[r2SCAN meta-GGA] ScCoIr (Imma): real part of the dielectric function at 633 nm = -3.9, ε″(633 nm) = 29
[r2SCAN meta-GGA] GaCu3Hf2 (Fmmm, no. 69): real part of the dielectric function at 633 nm = -4.2, ε″(633 nm) = 17